First-principles data

compound  space group  functional  result
C8H2Cl2O4Zn  P2_1/c  r²SCAN+rVV10  hole DOS effective mass 3.9 m₀; NV (300 K) 1.9e+20 cm⁻³; energy separation between the two highest valence bands 0.07 eV
C8H8AgF3N4O3S  P-1  HSE06  calculated band-gap energy 3.7 eV
Pb2In3PaTe6  C2/m  r²SCAN+rVV10  electron effective mass along b 42 m₀; electron effective mass in a direction tilted 3 degrees from the a axis 46 m₀
Sr2Cu(HSeO3)2(SeO3)2  P-1  r²SCAN+U  E_hull 0.0 meV/atom; density ρ 4.15 g/cm^3
MgAu4Al2  P6_3/mmc  r²SCAN  modulus of rigidity (G) 25.2 GPa; elastic modulus (E) 70.8 GPa; Poisson's ratio ν 0.40; density ρ 12.1 g/cm^3; bulk modulus (K) 124 GPa; universal anisotropy index (5G_V/GR + KV/KR − 6) 1.2
Mo2Pd9Cu  P4/mmm  r²SCAN  average volume of molybdenum atoms by Bader partitioning 13.5 Å^3; average volume of palladium atoms by Bader partitioning 15.3 Å^3; average volume of copper atoms by Bader partitioning 11.9 Å^3
Pd6SnSb  P4/mmm  r²SCAN  calculated band gap including spin-orbit coupling 0.00 eV
Am2Ge2O7  Fd-3m  r²SCAN shifted to the HSE06 gap  long-wavelength index of refraction 2.28; optical permittivity ε_opt 5.22; index of refraction n for 589 nm light 2.80; threshold energy for direct absorption of 1 per micrometer 2.07 eV; calculated E_onset − Eg 0.00 eV; threshold energy for direct absorption of 10 per micrometer 2.35 eV
Ta8Tc  I4/mmm  r²SCAN  reflectivity at 450 nm 52 %; reflectivity at 550 nm 49 %; reflectivity at 633 nm 48 %; reflectivity at 650 nm 49 %
ScNi3Ge2  P6/mmm  r²SCAN  real part of the relative permittivity at 633 nm 3.7; imaginary part of the dielectric constant at a wavelength of 633 nm 14
ZrMn2C2  P-3m1  r²SCAN  unscreened Drude ħω_p 4.02 eV; minimum Drude plasma frequency over polarization directions 2.44 eV; energy of the lowest plasmon mode 16.01 eV; −ε′/ε″ (633 nm) 0.03; total solar absorptance of an opaque surface 45 %; visible light transmission (VLT) through a 10 nm film 28 %
SrPt2Ge2  I4/mmm  r²SCAN  5d orbital population per Pt atom (occupied states) 9.1; band center ε_5d − EF of occupied Pt states -3.72 eV; 4s orbital population per Ge atom (occupied states) 1.5; band center ε_4s − EF of occupied Ge states -9.00 eV; 4p orbital population per Ge atom (occupied states) 3.0; band center ε_4p − EF of occupied Ge states -3.69 eV
brushite (CaHPO4·2H2O)  -  r²SCAN+rVV10  44 component of the elastic stiffness tensor in Voigt notation 19.7 GPa; 55 component of the elastic stiffness tensor in Voigt notation 29.1 GPa; 66 component of the elastic stiffness tensor in Voigt notation 13.4 GPa; 15 component of the elastic stiffness tensor in Voigt notation -3.7 GPa; 25 component of the elastic stiffness tensor in Voigt notation -2.4 GPa; 35 component of the elastic stiffness tensor in Voigt notation -7.8 GPa
La4Ti3O12  P-1  r²SCAN  B/G ratio 1.85; longitudinal wave velocity 6.11 km/s; transverse sound velocity 3.43 km/s; average sound velocity 3.82 km/s; Debye temperature (ΘD) 483 K; minimum lattice thermal conductivity 1.3 W/(m K)
CuC5O2N2H3Br  Pmc2_1  r²SCAN+rVV10  enthalpy of formation -0.3 eV atom⁻¹
BaCa6  C2/m  r²SCAN  11 component of the elastic stiffness tensor in Voigt notation 21.0 GPa; 12 component of the elastic stiffness tensor in Voigt notation 12.5 GPa; 13 component of the elastic stiffness tensor in Voigt notation 12.1 GPa; 22 component of the elastic stiffness tensor in Voigt notation 31.8 GPa; 23 component of the elastic stiffness tensor in Voigt notation 0.6 GPa; 33 component of the elastic stiffness tensor in Voigt notation 31.4 GPa
Ca2OsN4  P21  r²SCAN shifted to the HSE06 gap  index of refraction at 589 nm for light polarized 11° from the c-axis 2.59; index of refraction for b-polarized light (589 nm) 2.61; n (λ = 589 nm, E at 28° to a) 2.64
Ba6PtS5  C2/m  r²SCAN+rVV10  mh* along [10−1] 1.0 m₀; mh* along [101] 3.9 m₀; b-axis hole mass mh,b 4.3 m₀
lithium tetrahydrogallate  Cmcm  r²SCAN  conduction-band density-of-states effective mass 1.0 m₀; electron effective density of states (Nc) at room temperature 2.6e+19 cm⁻³; splitting between the lowest and second-lowest conduction bands 0.00 eV; effective mass (holes) 1.2 m₀; hole DOS effective mass 3.3 m₀; NV (300 K) 1.5e+20 cm⁻³
CsK2ZnF6  P2_1/c  r²SCAN  magnetic moment at the Zn site 0.28 μ_B
CaCo3B2  P6/mmm  r²SCAN  average volume of calcium atoms by Bader partitioning 11.4 Å^3; average volume of cobalt atoms by Bader partitioning 11.8 Å^3; average volume of boron atoms by Bader partitioning 8.3 Å^3
Ta3Sb(PO4)6  R3  r²SCAN  conduction-band density-of-states effective mass 4.9 m₀; electron effective density of states (Nc) at room temperature 2.7e+20 cm⁻³; splitting between the lowest and second-lowest conduction bands 0.00 eV; effective mass (holes) 12 m₀; hole DOS effective mass 12 m₀; NV (300 K) 9.9e+20 cm⁻³
FrRa2Cr2F11  I4/mmm  r²SCAN+U  volume per atom 18 Å3/atom
AgGa5Sn  P4/mmm  r²SCAN  ratio of absorption cross-section to particle volume for a small sphere suspended in water at wavelengths of 400 to 700 nm 5.7 μm²/μm³; ratio of absorption cross-section to particle volume for a small sphere suspended in water at wavelengths of 700 to 1350 nm 1.3 μm²/μm³